## α-niobium dioxide [I4₁/a, No. 88], substitutional C impurity at the O site, Wyckoff position 16f, coordinated by 3 Nb at 2.04 Å on average
r²SCAN with HSE06 band edges results
remark: a lower state may be missing; a charge may not be stable
zero-phonon line for hole capture in charge state -1: 0.98 eV
relaxation energy for hole capture in charge state -1: 0.44 eV
classical barrier for nonradiative hole capture in charge state -1: 0.17 eV

## B-Ta2O5 [C2/c], Fe on Ta's site
DD-RSH-CAM results
remark: this method missed its lab check on levels
0–0 transition energy for electron capture starting from charge state -1: 3.56 eV
Franck–Condon shift for electron capture at charge -1: 1.75 eV
average vibrational quantum for electron capture by a centre of charge -1: 51 meV
lower bound on the Huang–Rhys factor S for electron capture in charge state -1: 34.6
classical electron capture barrier for charge state -1: 0.47 eV
emission maximum assuming radiative electron capture by a center of charge -1: 1.81 eV

## ordered Hf₀.₅Zr₀.₅O₂ [P2₁, No. 4], Co interstitial defect, ordered alloy
r²SCAN with HSE06 band edges results
remark: a lower state may be missing
0–0 transition energy for electron capture starting from charge state +2: 3.06 eV
Franck–Condon shift for electron capture at charge +2: 1.16 eV
average vibrational quantum for electron capture by a centre of charge +2: 69 meV
lower bound on the Huang–Rhys factor S for electron capture in charge state +2: 16.7
classical electron capture barrier for charge state +2: 0.78 eV
emission bandwidth at 300 K for electron capture by a center of charge +2: 0.71 eV

## wurtzite beryllium oxide [P6₃mc, No. 186], Pd interstitial defect
HSE06 hybrid DFT results
remark: a lower state may be missing; this method missed its lab check on levels
0–0 transition energy for electron capture starting from charge state +1: 5.51 eV
Franck–Condon shift for electron capture at charge +1: 1.33 eV
average vibrational quantum for electron capture by a centre of charge +1: 95 meV
classical electron capture barrier for charge state +1: 3.29 eV
emission maximum assuming radiative electron capture by a center of charge +1: 4.18 eV
emission bandwidth at 300 K for electron capture by a center of charge +1: 0.86 eV

## ordered Mg₀.₅Zn₀.₅O [Pmc2₁, No. 26], substitutional Sb impurity at the Mg site, ordered alloy
r²SCAN with HSE06 band edges results
remark: an unsure finite-size correction
0–0 transition energy for electron capture starting from charge state +3: 2.10 eV
Franck–Condon shift for electron capture at charge +3: 1.00 eV
average vibrational quantum for electron capture by a centre of charge +3: 56 meV
lower bound on the Huang–Rhys factor S for electron capture in charge state +3: 18.0
classical electron capture barrier for charge state +3: 0.30 eV
emission bandwidth at 300 K for electron capture by a center of charge +3: 0.63 eV

## gamma-InSe [R3m], interstitial C
HSE06 hybrid DFT results
remark: a lower state may be missing; this method missed its lab check on levels
zero-phonon line for hole capture in charge state -1: 0.61 eV
relaxation energy for hole capture in charge state -1: 0.30 eV

## zinc-blende aluminum phosphide [F4̄3m, No. 216], substitutional Pb impurity at the Al site
DD-RSH-CAM results
remark: a lower state may be missing; this method missed its lab check on levels
zero-phonon line for hole capture in charge state 0: 2.11 eV
relaxation energy for hole capture in charge state 0: 0.30 eV
mean phonon energy ħω for hole capture at q = 0: 43 meV
lower limit on the Huang–Rhys factor for hole capture by a center of charge 0: 6.9
classical barrier for nonradiative hole capture in charge state 0: 2.73 eV
PL peak position for radiative hole capture by the 0 charge state: 1.81 eV

## Pb2ZrTiO6 [R3m], Pd on Ti's site
HSE06 hybrid DFT results
remark: a charge may not be stable
0–0 transition energy for electron capture starting from charge state -1: 2.04 eV
Franck–Condon shift for electron capture at charge -1: 1.31 eV
average vibrational quantum for electron capture by a centre of charge -1: 75 meV
classical electron capture barrier for charge state -1: 0.10 eV

## CaF₂ (calcium fluoride) [Fm3̄m, No. 225], Ag interstitial defect
r²SCAN with HSE06 band edges results
remark: a lower state may be missing; the guest may have taken a host atom's site
zero-phonon line for hole capture in charge state -1: 7.41 eV
relaxation energy for hole capture in charge state -1: 2.19 eV
PL band width W(300 K) for hole capture by the -1 state: 0.83 eV

## ordered Ga₀.₂₅Al₀.₇₅P [P4̄3m, No. 215], substitutional Sr impurity at the Al site, ordered alloy
r²SCAN with HSE06 band edges + a polaron self-interaction correction results
remark: a charge may not be stable; this method missed its lab check on levels
0–0 transition energy for electron capture starting from charge state 0: 1.47 eV
Franck–Condon shift for electron capture at charge 0: 0.22 eV
average vibrational quantum for electron capture by a centre of charge 0: 32 meV
lower bound on the Huang–Rhys factor S for electron capture in charge state 0: 7.0
classical electron capture barrier for charge state 0: 1.74 eV
emission bandwidth at 300 K for electron capture by a center of charge 0: 0.27 eV

## Bi1 Sb1 Te3 [P2/m, No. 10], substitutional Nb impurity at the Bi site, ordered alloy
HSE06 hybrid DFT results
remark: an unsure finite-size correction; a charge may not be stable; this method missed its lab check on levels
0–0 transition energy for electron capture starting from charge state +1: 0.36 eV
Franck–Condon shift for electron capture at charge +1: 0.12 eV
emission maximum assuming radiative electron capture by a center of charge +1: 0.25 eV
emission bandwidth at 300 K for electron capture by a center of charge +1: 0.18 eV

## ordered Mg₀.₅Zn₀.₅Se [P4̄m2, No. 115], substitutional Si impurity at the Mg site, ordered alloy
r²SCAN+rVV10 with HSE06 band edges results
zero-phonon line for hole capture in charge state 0: 1.93 eV
relaxation energy for hole capture in charge state 0: 1.24 eV
PL band width W(300 K) for hole capture by the 0 state: 0.61 eV

## orthorhombic lead zirconate, Pt interstitial defect
r²SCAN with HSE06 band edges results
remark: a lower state may be missing
zero-phonon line for hole capture in charge state +1: 2.24 eV
relaxation energy for hole capture in charge state +1: 1.29 eV
PL band width W(300 K) for hole capture by the +1 state: 0.63 eV

## ordered Mg₀.₂₅Zn₀.₇₅Se [P4̄3m, No. 215], substitutional Re impurity at the Zn site, ordered alloy
r²SCAN with HSE06 band edges results
0–0 transition energy for electron capture starting from charge state +2: 1.82 eV
Franck–Condon shift for electron capture at charge +2: 0.23 eV
average vibrational quantum for electron capture by a centre of charge +2: 26 meV
lower bound on the Huang–Rhys factor S for electron capture in charge state +2: 8.7
classical electron capture barrier for charge state +2: 2.78 eV
emission bandwidth at 300 K for electron capture by a center of charge +2: 0.27 eV

## monoclinic arsenic triselenide [P2₁/c, No. 14], substitutional Re impurity at the As site, Wyckoff position 4e, coordinated by 3 Se at 2.43 Å on average
HSE06 hybrid DFT results
remark: a lower state may be missing
zero-phonon line for hole capture in charge state -1: 1.31 eV
relaxation energy for hole capture in charge state -1: 0.35 eV
mean phonon energy ħω for hole capture at q = -1: 19 meV
lower limit on the Huang–Rhys factor for hole capture by a center of charge -1: 18.5
classical barrier for nonradiative hole capture in charge state -1: 0.65 eV
PL peak position for radiative hole capture by the -1 charge state: 0.96 eV

## luzonite Ga₀.₇₅Al₀.₂₅As, Pt interstitial defect, ordered alloy
r²SCAN with HSE06 band edges results
remark: a lower state may be missing
0–0 transition energy for electron capture starting from charge state +1: 1.43 eV
Franck–Condon shift for electron capture at charge +1: 0.18 eV
average vibrational quantum for electron capture by a centre of charge +1: 22 meV
lower bound on the Huang–Rhys factor S for electron capture in charge state +1: 8.3
classical electron capture barrier for charge state +1: 2.10 eV
emission bandwidth at 300 K for electron capture by a center of charge +1: 0.24 eV

## zircon-type ZrSiO₄, substitutional Zn impurity at the Si site
HSE06 hybrid DFT results
0–0 transition energy for electron capture starting from charge state -1: 5.00 eV
Franck–Condon shift for electron capture at charge -1: 1.31 eV
average vibrational quantum for electron capture by a centre of charge -1: 57 meV
lower bound on the Huang–Rhys factor S for electron capture in charge state -1: 23.0
classical electron capture barrier for charge state -1: 2.61 eV
emission maximum assuming radiative electron capture by a center of charge -1: 3.69 eV

## Mg3CdTe4 [P-43m], interstitial Co, an ordered alloy
r²SCAN+rVV10 with HSE06 band edges results
remark: a lower state may be missing
0–0 transition energy for electron capture starting from charge state +2: 2.09 eV
Franck–Condon shift for electron capture at charge +2: 0.30 eV
average vibrational quantum for electron capture by a centre of charge +2: 21 meV
lower bound on the Huang–Rhys factor S for electron capture in charge state +2: 14.2
classical electron capture barrier for charge state +2: 2.70 eV
emission bandwidth at 300 K for electron capture by a center of charge +2: 0.30 eV

## ordered GeSe₀.₇₅S₀.₂₅ [P1̄, No. 2], substitutional Ga impurity at the Ge site, at the 2i position of the ordered alloy, a site surrounded by 1 S and 2 Se atoms at 2.53 Å on average
HSE06 hybrid DFT results
remark: a charge may not be stable; not checked against measurements
0–0 transition energy for electron capture starting from charge state 0: 0.96 eV

## zinc-blende boron phosphide [F4̄3m, No. 216], substitutional Cd impurity at the B site
r²SCAN with HSE06 band edges results
remark: not converged with the cell's size; this method missed its lab check on levels
0–0 transition energy for electron capture starting from charge state 0: 1.03 eV
Franck–Condon shift for electron capture at charge 0: 0.12 eV
average vibrational quantum for electron capture by a centre of charge 0: 82 meV
lower bound on the Huang–Rhys factor S for electron capture in charge state 0: 1.5
classical electron capture barrier for charge state 0: 1.68 eV
emission bandwidth at 300 K for electron capture by a center of charge 0: 0.25 eV

## cubic strontium titanate [Pm3̄m, No. 221], substitutional Ir impurity at the Sr site
r²SCAN with HSE06 band edges results
remark: a charge may not be stable
0–0 transition energy for electron capture starting from charge state +2: 1.82 eV
Franck–Condon shift for electron capture at charge +2: 0.66 eV
average vibrational quantum for electron capture by a centre of charge +2: 76 meV
lower bound on the Huang–Rhys factor S for electron capture in charge state +2: 8.7
classical electron capture barrier for charge state +2: 0.51 eV
emission bandwidth at 300 K for electron capture by a center of charge +2: 0.56 eV

## ordered In₀.₂₅Al₀.₇₅As [P4̄3m, No. 215], substitutional W impurity at the In site, ordered alloy
DD-RSH-CAM results
zero-phonon line for hole capture in charge state 0: 1.27 eV
relaxation energy for hole capture in charge state 0: 0.19 eV
mean phonon energy ħω for hole capture at q = 0: 31 meV
lower limit on the Huang–Rhys factor for hole capture by a center of charge 0: 6.1
classical barrier for nonradiative hole capture in charge state 0: 1.55 eV
PL peak position for radiative hole capture by the 0 charge state: 1.08 eV

## rhombohedral Bi2Se3 [R-3m], Pd on Bi's site
r²SCAN+rVV10 with HSE06 band edges results
remark: a charge may not be stable; this method missed its lab check on levels
0–0 transition energy for electron capture starting from charge state +1: 0.50 eV
Franck–Condon shift for electron capture at charge +1: 0.29 eV
average vibrational quantum for electron capture by a centre of charge +1: 14 meV
lower bound on the Huang–Rhys factor S for electron capture in charge state +1: 21.0
classical electron capture barrier for charge state +1: 0.03 eV

## 2H-MoSe2 [P63/mmc], Li on Mo's site
r²SCAN+rVV10 with HSE06 band edges results
zero-phonon line for hole capture in charge state -2: 0.87 eV
relaxation energy for hole capture in charge state -2: 0.03 eV
PL band width W(300 K) for hole capture by the -2 state: 0.09 eV